DFT results

Formula & Space group & Functional & Remark & Result \\
\hline
As2 Au1 Ba1 Nb1 & I-4m2, No. 119 & MACE-MPA-0 (machine-learned potential) & - & elastic constant C44 13.19 GPa; Poisson's ratio (Hill average) 0.342; longitudinal speed of sound in a polycrystal 3.359 km/s; transverse speed of sound in a polycrystal 1.648 km/s; elastic Debye temperature 189.7 K \\
Br6 Ge1 Pb1 Tl2 & R3, No. 146 & SevenNet-l3i5 (machine-learned potential) & - & elastic constant C44 3.63 GPa; Poisson's ratio (Hill average) 0.295; longitudinal speed of sound in a polycrystal 1.424 km/s; transverse speed of sound in a polycrystal 0.767 km/s; elastic Debye temperature 73.89 K \\
H2 S1 Sr2 & I4/mmm, No. 139 & PET-MAD-S 1.6+D3(BJ) (machine-learned potential) & - & elastic constant C44 20.00 GPa; Poisson's ratio (Hill average) 0.248; longitudinal speed of sound in a polycrystal 4.949 km/s; transverse speed of sound in a polycrystal 2.863 km/s; elastic Debye temperature 357.8 K \\
Ru1 Sc2 Zn2 & I4/mmm, No. 139 & GGA-PBEsol & - & elastic constant C44 65.56 GPa; Drude plasma energy (mean over directions) 4.388 eV; Drude plasma energy (in the basal plane) 3.710 eV; Drude plasma energy (along c) 5.498 eV; resistivity times mean free path, ρλ (mean over directions) 17.52 10⁻¹⁶ Ω m²; resistivity times mean free path, ρλ (in the basal plane) 25.23 10⁻¹⁶ Ω m² \\
MgZrSe2 & P63/mmc & SevenNet-l3i5 (machine-learned potential) & - & elastic constant C44 37.42 GPa; Poisson's ratio (Hill average) 0.301; longitudinal speed of sound in a polycrystal 4.922 km/s; transverse speed of sound in a polycrystal 2.628 km/s; elastic Debye temperature 317.0 K \\
As1 B4 P1 Sb2 & R3m, No. 160 & PET-OMat-S+D3(BJ) (machine-learned potential) & - & elastic constant C44 89.18 GPa; Poisson's ratio (Hill average) 0.179; Vickers hardness (empirical estimate) 14.88 GPa; longitudinal speed of sound in a polycrystal 6.847 km/s; transverse speed of sound in a polycrystal 4.280 km/s; elastic Debye temperature 567.2 K \\
Au1 In1 Pd2 & P4/mmm, No. 123 & PET-OMAD-S (machine-learned potential) & - & elastic constant C44 74.88 GPa; Poisson's ratio (Hill average) 0.352; longitudinal speed of sound in a polycrystal 4.071 km/s; transverse speed of sound in a polycrystal 1.946 km/s; elastic Debye temperature 257.5 K \\
Ag1 Au3 Zr2 & P4mm, No. 99 & PET-OMat-S (machine-learned potential) & - & elastic constant C44 49.03 GPa; Poisson's ratio (Hill average) 0.376 \\
Al3 Pt1 Ti2 & P3m1, No. 156 & EAM (force field) & doubtful: it relaxed to a cell whose proportions differ from the given one's by over 8% & elastic constant C44 25.84 GPa; Poisson's ratio (Hill average) 0.348; longitudinal speed of sound in a polycrystal 4.767 km/s; transverse speed of sound in a polycrystal 2.300 km/s; elastic Debye temperature 302.5 K \\
FrRuF6 & R-3m & GGA-PBEsol & - & elastic constant C44 2.66 GPa; largest spin moment on one atom 1.723 μB; Poisson's ratio (Hill average) 0.320; longitudinal speed of sound in a polycrystal 2.024 km/s; transverse speed of sound in a polycrystal 1.042 km/s; elastic Debye temperature 129.2 K \\
N6 Sc5 Y1 & P-3m1, No. 164 & PET-MAD-S 1.6 (machine-learned potential) & - & elastic constant C44 157.3 GPa; Poisson's ratio (Hill average) 0.169; longitudinal speed of sound in a polycrystal 9.179 km/s; transverse speed of sound in a polycrystal 5.793 km/s; elastic Debye temperature 833.6 K \\
As6 Ga5 In1 & P3m1, No. 156 & GGA-PBEsol & - & elastic constant C44 33.89 GPa; Poisson's ratio (Hill average) 0.255; Vickers hardness (empirical estimate) 5.714 GPa; longitudinal speed of sound in a polycrystal 4.634 km/s; transverse speed of sound in a polycrystal 2.658 km/s; elastic Debye temperature 306.5 K \\
TiNbN & P4/nmm & PET-OMat-S (machine-learned potential) & - & elastic constant C44 90.74 GPa; Poisson's ratio (Hill average) 0.298; longitudinal speed of sound in a polycrystal 7.246 km/s; transverse speed of sound in a polycrystal 3.889 km/s; elastic Debye temperature 550.6 K \\
Ag2 B1 Ga1 S4 & I-4, No. 82 & PET-OMAD-S (machine-learned potential) & - & elastic constant C44 20.69 GPa; Poisson's ratio (Hill average) 0.377; longitudinal speed of sound in a polycrystal 4.810 km/s; transverse speed of sound in a polycrystal 2.140 km/s; elastic Debye temperature 273.0 K \\
Fe2 Mn1 Pt1 & R-3m, No. 166 & MACE-MPA-0 (machine-learned potential) & not the ground state & elastic constant C44 47.51 GPa; Poisson's ratio (Hill average) 0.302; longitudinal speed of sound in a polycrystal 4.434 km/s; transverse speed of sound in a polycrystal 2.360 km/s; elastic Debye temperature 334.9 K \\
Ag2 Ge1 S4 Zn1 & I-42m, No. 121 & PET-MAD-S 1.6 (machine-learned potential) & - & elastic constant C44 24.58 GPa; highest zone-centre vibration of the computed cell 358.6 cm⁻¹; Poisson's ratio (Hill average) 0.353; longitudinal speed of sound in a polycrystal 4.306 km/s; transverse speed of sound in a polycrystal 2.051 km/s; elastic Debye temperature 247.2 K \\